Formula; Symmetry; Case; Functional; Remark; Result; observed
Nb2GaC (0001)/MnIr (101) interface; -; -; r2SCAN+rVV10; -; "ideal work of separation 5.42 J/m2; shortest distance across the interface 2.54 Å; work function of Nb2GaC minus that of MnIr -0.163 eV"; -
Cu2ZnSnS4 (001) with a HoN (100) overlayer; -; -; r2SCAN+rVV10 with HSE06 band edges; 4f levels left out; "E_v(HoN) - E_v(Cu2ZnSnS4) 0.294 eV; E_c(HoN) - E_c(Cu2ZnSnS4) -0.206 eV"; -
BaZrN2; P4/nmm; -; an optimally tuned hybrid (PBE-based, with a spin-orbit correction); -; calculated band gap indirectness (E_dir − E_g) from the optimally tuned hybrid 0.00 eV; -
Fm-3m BaO(100) on Amm2 BaTiO3(100); -; -; r2SCAN+rVV10; -; "ideal work of separation 3.10 J/m2; shortest distance across the interface 1.94 Å; interface dipole Δ -3.05 eV"; -
Cmcm VB(111) on I4/mmm Ba4As2O(001); -; -; r2SCAN+rVV10; this method failed a lab check: work of separation; ideal work of separation 1.05 J/m2; -
Pbam PbZrO3(001) on Pnnm RuP2(101); -; -; r2SCAN+rVV10 with HSE06 band edges; -; "E_v(PbZrO3) - E_v(RuP2) -1.90 eV; E_c(PbZrO3) - E_c(RuP2) 0.591 eV"; -
BaHfN2 (001)/NaYS2 (10-14) interface; -; -; r2SCAN+rVV10; -; "ideal work of separation 0.983 J/m2; shortest distance across the interface 2.55 Å; interface dipole Δ -3.24 eV"; -
Tc3Al on amorphous ZrO2; -; -; r²SCAN; "a learned potential made the glass; this method failed a lab check: effective work function on HfO₂"; EWF 4.03 eV; -
P-3m1 La2O3(0001) on F-43m GaAs(111)B; -; -; r2SCAN+rVV10 with HSE06 band edges; -; "E_v(La2O3) - E_v(GaAs) -2.29 eV; E_c(La2O3) - E_c(GaAs) 1.68 eV"; -
PtCoO2 (01-12)/BaZrO3 (110) contact; -; -; r2SCAN+rVV10 with HSE06 band edges; this method failed a lab check: a barrier's change between two metals on one substrate; "Φ_Bn 2.07 eV; Φ_Bp 2.61 eV"; -
Ta2Si; I4/mcm; -; r²SCAN; -; "modulus of rigidity (G) 125 GPa; E 317 GPa"; -
La2Pd4Ge3As; P4mm; (102) surface; r²SCAN; -; γ_surf 1.06 J/m2; -
Cu (001)/YF3 (111) interface; -; -; r2SCAN+rVV10; -; equilibrium interface separation d_eq 2.00 Å; -
Co6AlGe; P4/mmm; (112) surface; r²SCAN; -; γ_surf 1.96 J/m2; -
LaScO3 (100) with a RbTmO2 (0001) overlayer, fit 4; -; -; r2SCAN+rVV10 with HSE06 band edges; 4f levels left out; "E_v(RbTmO2) - E_v(LaScO3) 4.13 eV; E_c(RbTmO2) - E_c(LaScO3) 3.40 eV"; -
Xe (111)/As2S3 (010) interface; -; -; r2SCAN+rVV10; -; "ideal work of separation 0.155 J/m2; shortest distance across the interface 3.75 Å; interface dipole Δ -0.0915 eV"; -
Ca (001)/Ta-terminated Ta2N (10−11) interface; -; -; r2SCAN+rVV10; -; "ideal work of separation 2.42 J/m2; work of adhesion (capped at twice the metal surface energy) 1.10 J/m2; angle of contact 0 degrees; equilibrium interface separation d_eq 1.73 Å"; -
NiSb2 (010)/Mn3Ga (001) interface; -; -; r2SCAN+rVV10; -; "ideal work of separation 2.45 J/m2; shortest distance across the interface 2.49 Å; work function of NiSb2 minus that of Mn3Ga 0.520 eV"; -
Fm-3m TiC(100) on Pnma GdGaO3(001); -; -; r2SCAN+rVV10 with HSE06 band edges; "this method failed a lab check: a barrier's change between two metals on one substrate; 4f levels left out"; "Φ_Bn 2.58 eV; Φ_Bp 3.25 eV"; -
junction between In0.1875Al0.8125Sb and In0.75Al0.25As0.75Sb0.25 grown on GaSb(110); -; -; HSE06 + SOC; -; "E_c(In0.75Al0.25As0.75Sb0.25) - E_c(In0.1875Al0.8125Sb) -0.954 eV; E_v(In0.1875Al0.8125Sb) - E_v(In0.75Al0.25As0.75Sb0.25) 0.282 eV; calculated energy gap of In0.1875Al0.8125Sb 1.19 eV; calculated energy gap of In0.75Al0.25As0.75Sb0.25 0.515 eV"; -
Zr/CdS (000-1) contact; -; -; r2SCAN with HSE06 band edges; "this method failed a lab check: a barrier's change between two contacts on one III–V crystal; this method failed a lab check: a barrier's change between two nitrides or other such compounds on Si or Ge"; "Φ_Bn -0.452 eV; Φ_Bp 2.62 eV"; -
Hf3Ge2 (110)/LiI (110) contact; -; -; r2SCAN+rVV10 with HSE06 band edges; this method failed a lab check: a barrier's change between two metals on one substrate; "Φ_Bn 1.95 eV; Φ_Bp 3.02 eV"; -
Si0.6875Ge0.21875Sn0.09375/Si0.25Ge0.75 on Si0.25Ge0.75(001); -; -; HSE06 + SOC; -; "E_c(Si0.25Ge0.75) - E_c(Si0.6875Ge0.21875Sn0.09375) 0.288 eV; E_v(Si0.6875Ge0.21875Sn0.09375) - E_v(Si0.25Ge0.75) -0.194 eV; calculated energy gap of Si0.6875Ge0.21875Sn0.09375 0.831 eV; calculated energy gap of Si0.25Ge0.75 0.925 eV"; -
LaSi/Cd2SeTe (110) contact; -; -; r2SCAN with HSE06 band edges; "this method failed a lab check: a barrier's change between two contacts on one III–V crystal; this method failed a lab check: a barrier's change between two nitrides or other such compounds on Si or Ge"; "Φ_Bn -0.395 eV; Φ_Bp 1.49 eV"; -
PtSi (011)/Au (111) interface; -; -; r2SCAN+rVV10; -; "ideal work of separation 2.32 J/m2; shortest distance across the interface 2.38 Å; work function of PtSi minus that of Au -0.130 eV"; -
CuTe (001)/Bi2O2Se (103) interface, fit 2; -; -; r2SCAN+rVV10; this method failed a lab check: work of separation; ideal work of separation 0.350 J/m2; -
P-4m2 AlGaAs2(112) [zincblende (110)] on I-42d CuInSe2(110), fit 2; -; -; r2SCAN+rVV10; -; "ideal work of separation 1.41 J/m2; shortest distance across the interface 2.35 Å; interface dipole Δ -0.00509 eV"; -
ZnSiN2 (100) with a RbO (011) overlayer, fit 2; -; -; r2SCAN+rVV10 with HSE06 band edges; -; "E_v(RbO) - E_v(ZnSiN2) 2.40 eV; E_c(RbO) - E_c(ZnSiN2) 1.02 eV"; -
Fm-3m AcH2(110) on R-3m RbTbSe2(10-14), fit 2; -; -; r2SCAN+rVV10 with HSE06 band edges; "this method failed a lab check: a barrier's change between two metals on one substrate; 4f levels left out"; "Φ_Bn 0.176 eV; Φ_Bp 2.36 eV"; -
FePt (001)/hexagonal GaN (11-20) interface; -; -; r2SCAN+rVV10; this method failed a lab check: work of separation; ideal work of separation 2.36 J/m2; -
CuInSe2 (110) with a SnO2 (100) overlayer; -; -; r2SCAN+rVV10 with HSE06 band edges; -; "E_v(SnO2) - E_v(CuInSe2) -2.37 eV; E_c(SnO2) - E_c(CuInSe2) -0.255 eV"; the interface of SnO2 with CuInSe2: valence band offset 2.6 eV (in size, core-level XPS)
Zr (0001)/ScAs (100) interface; -; -; r2SCAN+rVV10; -; "ideal work of separation 2.69 J/m2; shortest distance across the interface 2.81 Å; work function of Zr minus that of ScAs 0.0572 eV"; -